glassy B0.55C0.45 (density 1.719 g/cm³) was studied in r²SCAN+rVV10 (remark: a learned potential made the glass; this method failed its lab check; its conductivities tend to be low), where its Allen-Feldman thermal conductivity (600 K) equals 1.82 W/(m K).
Within r²SCAN+rVV10, glassy Si0.78P0.12La0.1O2.01 (remark: a learned potential made the glass; this method failed its lab check; its conductivities tend to be low) is found to have a Allen-Feldman thermal conductivity (600 K) of 0.909 W/(m K).
Within r²SCAN+rVV10, glassy hafnium aluminum oxynitride (Al/(Hf+Al) = 0.29, N/(N+O) = 0.49) (remark: a learned potential made the glass; this method failed its lab check; its conductivities tend to be low) is found to have a Allen-Feldman thermal conductivity (600 K) of 0.948 W/(m K).
glassy Ag0.13Ge0.16Te0.71 was studied in r²SCAN+rVV10 (remark: a learned potential made the glass; this method failed its lab check; its conductivities tend to be low), where its Allen-Feldman thermal conductivity (100 K) equals 0.144 W/(m K), its Allen-Feldman thermal conductivity (150 K) equals 0.149 W/(m K), its Allen-Feldman thermal conductivity (200 K) equals 0.151 W/(m K), its Allen-Feldman thermal conductivity (250 K) equals 0.152 W/(m K), its Allen-Feldman thermal conductivity (400 K) equals 0.153 W/(m K) and its Allen-Feldman thermal conductivity (500 K) equals 0.153 W/(m K).
amorphous Si35Hf34La31 oxynitride with 29% N was studied in r²SCAN+rVV10 (remark: a learned potential made the glass; this method failed its lab check; its conductivities tend to be low), where its Allen-Feldman thermal conductivity (600 K) equals 0.765 W/(m K).
Within r²SCAN+rVV10, amorphous In34Mg30Zn25Ga11 oxide (remark: a learned potential made the glass; this method failed its lab check; its conductivities tend to be low) is found to have a Allen-Feldman thermal conductivity (100 K) of 0.438 W/(m K), a Allen-Feldman thermal conductivity (150 K) of 0.589 W/(m K), a Allen-Feldman thermal conductivity (200 K) of 0.695 W/(m K), a Allen-Feldman thermal conductivity (250 K) of 0.768 W/(m K), a Allen-Feldman thermal conductivity (400 K) of 0.877 W/(m K) and a Allen-Feldman thermal conductivity (500 K) of 0.909 W/(m K).
amorphous As39Se42S19 was studied in r²SCAN+rVV10 (remark: a learned potential made the glass; this method failed its lab check; its conductivities tend to be low), where its Allen-Feldman thermal conductivity (100 K) equals 0.131 W/(m K), its Allen-Feldman thermal conductivity (150 K) equals 0.140 W/(m K), its Allen-Feldman thermal conductivity (200 K) equals 0.144 W/(m K), its Allen-Feldman thermal conductivity (250 K) equals 0.146 W/(m K), its Allen-Feldman thermal conductivity (400 K) equals 0.148 W/(m K) and its Allen-Feldman thermal conductivity (500 K) equals 0.148 W/(m K).
Within r²SCAN+rVV10, glassy Ge0.23Si0.05Te0.62Se0.1 (remark: a learned potential made the glass; this method failed its lab check; its conductivities tend to be low) is found to have a Allen-Feldman thermal conductivity (100 K) of 0.114 W/(m K), a Allen-Feldman thermal conductivity (150 K) of 0.118 W/(m K), a Allen-Feldman thermal conductivity (200 K) of 0.120 W/(m K), a Allen-Feldman thermal conductivity (250 K) of 0.120 W/(m K), a Allen-Feldman thermal conductivity (400 K) of 0.121 W/(m K) and a Allen-Feldman thermal conductivity (500 K) of 0.121 W/(m K).
glassy SiGeCaOx (Si:Ge:Ca = 82:10:8) was studied in r²SCAN+rVV10 (remark: a learned potential made the glass; the cells have voids; this method failed its lab check; its conductivities tend to be low), where its Allen-Feldman thermal conductivity (600 K) equals 1.02 W/(m K).
Within r²SCAN+rVV10, amorphous Si40Te60 (remark: a learned potential made the glass; this method failed its lab check; its conductivities tend to be low) is found to have a Allen-Feldman thermal conductivity (100 K) of 0.112 W/(m K), a Allen-Feldman thermal conductivity (150 K) of 0.120 W/(m K), a Allen-Feldman thermal conductivity (200 K) of 0.124 W/(m K), a Allen-Feldman thermal conductivity (250 K) of 0.127 W/(m K), a Allen-Feldman thermal conductivity (400 K) of 0.130 W/(m K) and a Allen-Feldman thermal conductivity (500 K) of 0.130 W/(m K).
Within r²SCAN+rVV10, glassy hafnium lanthanum aluminum oxynitride (La/(Hf+La+Al) = 0.23, Al/(Hf+La+Al) = 0.07, N/(N+O) = 0.43) (remark: a learned potential made the glass; this method failed its lab check; its conductivities tend to be low) is found to have a Allen-Feldman thermal conductivity (100 K) of 0.381 W/(m K), a Allen-Feldman thermal conductivity (150 K) of 0.510 W/(m K), a Allen-Feldman thermal conductivity (200 K) of 0.609 W/(m K), a Allen-Feldman thermal conductivity (250 K) of 0.681 W/(m K), a Allen-Feldman thermal conductivity (400 K) of 0.797 W/(m K) and a Allen-Feldman thermal conductivity (500 K) of 0.833 W/(m K).
Within r²SCAN+rVV10, glassy In0.52Sn0.48O1.74 (remark: a learned potential made the glass; this method failed its lab check; its conductivities tend to be low) is found to have a Allen-Feldman thermal conductivity (100 K) of 0.430 W/(m K), a Allen-Feldman thermal conductivity (150 K) of 0.568 W/(m K), a Allen-Feldman thermal conductivity (200 K) of 0.664 W/(m K), a Allen-Feldman thermal conductivity (250 K) of 0.731 W/(m K), a Allen-Feldman thermal conductivity (400 K) of 0.835 W/(m K) and a Allen-Feldman thermal conductivity (500 K) of 0.867 W/(m K).
Within r²SCAN+rVV10, glassy Ga0.24Sb0.09Se0.67 (remark: a learned potential made the glass; this method failed its lab check; its conductivities tend to be low) is found to have a Allen-Feldman thermal conductivity (100 K) of 0.151 W/(m K), a Allen-Feldman thermal conductivity (150 K) of 0.162 W/(m K), a Allen-Feldman thermal conductivity (200 K) of 0.166 W/(m K), a Allen-Feldman thermal conductivity (250 K) of 0.168 W/(m K), a Allen-Feldman thermal conductivity (400 K) of 0.171 W/(m K) and a Allen-Feldman thermal conductivity (500 K) of 0.171 W/(m K).
Within r²SCAN+rVV10, glassy hafnium magnesium aluminum oxynitride (Mg/(Hf+Mg+Al) = 0.19, Al/(Hf+Mg+Al) = 0.07, N/(N+O) = 0.48) (remark: a learned potential made the glass; this method failed its lab check; its conductivities tend to be low) is found to have a Allen-Feldman thermal conductivity (100 K) of 0.376 W/(m K), a Allen-Feldman thermal conductivity (150 K) of 0.515 W/(m K), a Allen-Feldman thermal conductivity (200 K) of 0.626 W/(m K), a Allen-Feldman thermal conductivity (250 K) of 0.709 W/(m K), a Allen-Feldman thermal conductivity (400 K) of 0.846 W/(m K) and a Allen-Feldman thermal conductivity (500 K) of 0.889 W/(m K).
Within r²SCAN+rVV10, amorphous Sb28Se52S20 (remark: a learned potential made the glass; this method failed its lab check; its conductivities tend to be low) is found to have a Allen-Feldman thermal conductivity (100 K) of 0.152 W/(m K), a Allen-Feldman thermal conductivity (150 K) of 0.161 W/(m K), a Allen-Feldman thermal conductivity (200 K) of 0.164 W/(m K), a Allen-Feldman thermal conductivity (250 K) of 0.166 W/(m K), a Allen-Feldman thermal conductivity (400 K) of 0.168 W/(m K) and a Allen-Feldman thermal conductivity (500 K) of 0.169 W/(m K).
Within r²SCAN+rVV10, glassy Zn0.56Ge0.3W0.14O1.58 (remark: a learned potential made the glass; this method failed its lab check; its conductivities tend to be low) is found to have a Allen-Feldman thermal conductivity (600 K) of 0.711 W/(m K).
Within r²SCAN+rVV10, glassy silicon aluminum oxynitride (Al/(Si+Al) = 0.18, N/(N+O) = 0.68) (remark: a learned potential made the glass; this method failed its lab check; its conductivities tend to be low) is found to have a Allen-Feldman thermal conductivity (100 K) of 0.484 W/(m K), a Allen-Feldman thermal conductivity (150 K) of 0.775 W/(m K), a Allen-Feldman thermal conductivity (200 K) of 1.00 W/(m K), a Allen-Feldman thermal conductivity (250 K) of 1.17 W/(m K), a Allen-Feldman thermal conductivity (400 K) of 1.47 W/(m K) and a Allen-Feldman thermal conductivity (500 K) of 1.57 W/(m K).
Within r²SCAN+rVV10, amorphous Si84Sr16 oxynitride with 74% N (remark: a learned potential made the glass; this method failed its lab check; its conductivities tend to be low) is found to have a Allen-Feldman thermal conductivity (100 K) of 0.376 W/(m K), a Allen-Feldman thermal conductivity (150 K) of 0.583 W/(m K), a Allen-Feldman thermal conductivity (200 K) of 0.740 W/(m K), a Allen-Feldman thermal conductivity (250 K) of 0.857 W/(m K), a Allen-Feldman thermal conductivity (400 K) of 1.06 W/(m K) and a Allen-Feldman thermal conductivity (500 K) of 1.14 W/(m K).
glassy Ge0.29S0.71 was studied in r²SCAN+rVV10 (remark: a learned potential made the glass; this method failed its lab check; its conductivities tend to be low), where its Allen-Feldman thermal conductivity (600 K) equals 0.205 W/(m K).
glassy Ge0.07Sb0.54Te0.25Se0.14 was studied in r²SCAN+rVV10 (remark: a learned potential made the glass; this method failed its lab check; its conductivities tend to be low), where its Allen-Feldman thermal conductivity (600 K) equals 0.163 W/(m K).
glassy silicon zirconium aluminum magnesium oxynitride (Zr/(Si+Zr+Al+Mg) = 0.17, Al/(Si+Zr+Al+Mg) = 0.09, Mg/(Si+Zr+Al+Mg) = 0.07, N/(N+O) = 0.28) was studied in r²SCAN+rVV10 (remark: a learned potential made the glass; this method failed its lab check; its conductivities tend to be low), where its Allen-Feldman thermal conductivity (600 K) equals 1.15 W/(m K).
amorphous Ge21As9Se70 was studied in r²SCAN+rVV10 (remark: a learned potential made the glass; this method failed its lab check; its conductivities tend to be low), where its Allen-Feldman thermal conductivity (600 K) equals 0.146 W/(m K).
Within r²SCAN+rVV10, glassy Si0.21Sb0.15Te0.64 (remark: a learned potential made the glass; this method failed its lab check; its conductivities tend to be low) is found to have a Allen-Feldman thermal conductivity (600 K) of 0.120 W/(m K).
Within r²SCAN+rVV10, glassy Si0.31As0.19Te0.13Se0.37 (remark: a learned potential made the glass; this method failed its lab check; its conductivities tend to be low) is found to have a Allen-Feldman thermal conductivity (600 K) of 0.154 W/(m K).